DFT results

With r2SCAN meta-GGA, we obtain for Lu2AlGaN4 (C2/m) (on the lattice of Sc2AlGaN4) (remark: without LO-TO splitting) a top zone-centre optical mode of 727 cm⁻¹. Calculations on AuAlS2 (C2, no. 5) with HSE06 hybrid DFT yield a calculated direct band gap of 2.722 eV. Calculations on ordered Rb0.5K2.5P (P3m1, no. 156) (under biaxial strain of +1.5% in the (0001) plane, other dimensions fixed) with r2SCAN meta-GGA yield a calculated band-gap energy of 0.5 eV. Calculations on Y3PdAg2 (P4/mmm) (at 1.5 GPa) with PET-MAD-S 1.6 (machine-learned potential) (remark: without LO-TO splitting) yield a top zone-centre optical mode of 163 cm⁻¹.